DFT results

When a Ga atom (neighbours O at 1.82, 1.84 and 1.90 Å; H at 1.56 Å; nearest metal Zn at 3.09 Å; 1.56 Å from the defect) at interstitial H (charge -1; as H on metal; nearest metals Ga at 1.6 Å, Zn at 3.1 Å, Zn at 3.2 Å, Ga at 3.2 Å and Zn at 3.3 Å) in low-density a-InGaZnO4 model with ρ = 5.24 g·cm⁻³ is calculated with HSE06 on r²SCAN geometries (remark: such values missed their lab check; a learned potential made the glass; usually not the lowest form at this charge; the sign means little, as η is near 1), the gallium-71 quadrupolar coupling C_Q is -24.3 MHz and the electric field gradient asymmetry parameter is 1. When a Ga atom (bonded to 5 O; 3.92 Å from the defect) at an O vacancy (charge 0; the missing O was bonded to 2 In and 1 Zn; nearest metals In at 1.7 Å, Zn at 1.8 Å, In at 1.9 Å, In at 3.3 Å and Zn at 3.3 Å) in amorphous In-Ga-Zn-O (In:Ga:Zn = 3:1:1) is calculated with r2SCAN (remark: such values missed their lab check; a learned potential made the glass; it may ionize in a larger cell; includes a lasting rearrangement of the glass), the gallium-71 quadrupolar coupling C_Q is 15.7 MHz and the electric field gradient asymmetry parameter is 0.69. When a Ga atom (bonded to 4 O; 2.78 Å from the defect) at interstitial H (charge +1; as a hydroxyl; nearest metals Ga at 2.4 Å, Ga at 2.5 Å, Ga at 2.8 Å, Ga at 3.3 Å and Ga at 3.3 Å) in Ga2O3 in the amorphous state is calculated with r2SCAN (remark: such values missed their lab check; a learned potential made the glass; includes a lasting rearrangement of the glass), the gallium-71 quadrupolar coupling C_Q is 14.0 MHz and the electric field gradient asymmetry parameter is 0.32. When a Ga atom (bonded to 5 O; 3.02 Å from the defect) at interstitial H (charge +1; as a hydroxyl; nearest metals Zn at 2.3 Å, Zn at 2.5 Å, Ga at 2.5 Å, In at 2.9 Å and Ga at 3.0 Å) in amorphous In-Ga-Zn-O (In:Ga:Zn = 1:1:2) is calculated with LAK on r²SCAN geometries (remark: such values missed their lab check; a learned potential made the glass), the gallium-71 quadrupolar coupling C_Q is 23.7 MHz. When a Ga atom (neighbours O at 1.81, 1.84 and 1.84 Å; H at 1.65 Å; nearest metal Zn at 3.12 Å; 1.65 Å from the defect) at an O vacancy holding one H (charge -1; as H on metal; the missing O was bonded to 1 In, 1 Ga and 1 Zn; nearest metals Ga at 1.8 Å, Zn at 2.0 Å, In at 2.5 Å, Zn at 3.0 Å and Zn at 3.3 Å) in amorphous In-Ga-Zn-O (In:Ga:Zn = 2:1:2) is calculated with r2SCAN (remark: such values missed their lab check; a learned potential made the glass; it may ionize in a larger cell; metals trap two of the electrons, and in HSE06 such forms are almost never as stable as charge +1; includes a lasting rearrangement of the glass), the gallium-71 quadrupolar coupling C_Q is 11.7 MHz and the electric field gradient asymmetry parameter is 0.18. When a Ga atom (bonded to 4 O; 3.71 Å from the defect) at an O vacancy holding one H (charge +1; as H on metal; the missing O was bonded to 1 Ga and 3 Zn; nearest metals Ga at 1.7 Å, Zn at 2.1 Å, Zn at 2.4 Å, Zn at 2.8 Å and Zn at 3.3 Å) in amorphous In-Ga-Zn-O (In:Ga:Zn = 1:3:6) is calculated with LAK on r²SCAN geometries (remark: such values missed their lab check; a learned potential made the glass), the gallium-71 quadrupolar coupling C_Q is 10.3 MHz. We ran r2SCAN on a Ga atom (bonded to 5 O at 1.84 to 2.09 Å) in amorphous In-Ga-Zn oxide (In:Ga:Zn = 1:2:1) (defect-free, quenched sample 1) (remark: such values missed their lab check; a learned potential made the glass) and found that its gallium-71 quadrupolar coupling C_Q is -11.3 MHz and its electric field gradient asymmetry parameter is 0.24. We ran HSE06 on r²SCAN geometries on a Ga atom (neighbours O at 1.83, 1.83, 1.92 and 2.02 Å; nearest metal Zn at 2.89 Å; 2.49 Å from the defect) at an O vacancy (charge +2; the missing O was bonded to 1 In and 3 Ga; nearest metals Ga at 2.2 Å, In at 2.3 Å, Ga at 2.5 Å, Ga at 2.6 Å and Ga at 3.0 Å) in amorphous In-Ga-Zn-O (In:Ga:Zn = 1:3:2) (remark: such values missed their lab check; a learned potential made the glass; the sign means little, as η is near 1) and found that its gallium-71 quadrupolar coupling C_Q is 32.3 MHz and its electric field gradient asymmetry parameter is 0.95. We ran r2SCAN on a Ga atom (bonded to 4 O; 3.44 Å from the defect) at an O vacancy (charge +2; the missing O was bonded to 1 In and 3 Zn; nearest metals Zn at 2.0 Å, Zn at 2.3 Å, In at 2.4 Å, Zn at 2.6 Å and Zn at 3.3 Å) in amorphous In-Ga-Zn oxide (In:Ga:Zn = 1:1:4) (remark: such values missed their lab check; a learned potential made the glass) and found that its gallium-71 quadrupolar coupling C_Q is -12.9 MHz and its electric field gradient asymmetry parameter is 0.59. We ran HSE06 on r²SCAN geometries on a Ga atom (bonded to 5 O; 3.88 Å from the defect) at interstitial H (charge +1; as a hydroxyl; nearest metals Zn at 2.4 Å, In at 2.7 Å, In at 2.7 Å, In at 2.7 Å and Ga at 3.4 Å) in amorphous In-Ga-Zn oxide (In:Ga:Zn = 3:1:2) (remark: such values missed their lab check; a learned potential made the glass) and found that its gallium-71 quadrupolar coupling C_Q is -15.4 MHz. When a Ga atom (bonded to 4 O; 2.70 Å from the defect) at an O vacancy (charge +2; the missing O was bonded to 1 In and 2 Ga; nearest metals In at 2.0 Å, Ga at 2.6 Å, Ga at 2.7 Å, Zn at 3.1 Å and Zn at 3.3 Å) in amorphous In-Ga-Zn-O (In:Ga:Zn = 2:1:1) is calculated with HSE06 on r²SCAN geometries (remark: such values missed their lab check; a learned potential made the glass), the gallium-71 quadrupolar coupling C_Q is 16.3 MHz. When a Ga atom (with a share of the trapped electrons; neighbours O at 1.90, 1.90 and 1.91 Å; nearest metal Ga at 2.46 Å; 1.57 Å from the defect) at an O vacancy (charge 0; the missing O was bonded to 1 In and 2 Ga; nearest metals Ga at 1.3 Å, Ga at 1.6 Å, In at 2.2 Å, In at 3.4 Å and Ga at 3.4 Å) in amorphous In-Ga-Zn-O (In:Ga:Zn = 1:4:1) is calculated with r2SCAN (remark: such values missed their lab check; a learned potential made the glass; the sign means little, as η is near 1), the gallium-71 quadrupolar coupling C_Q is 19.1 MHz and the electric field gradient asymmetry parameter is 0.88.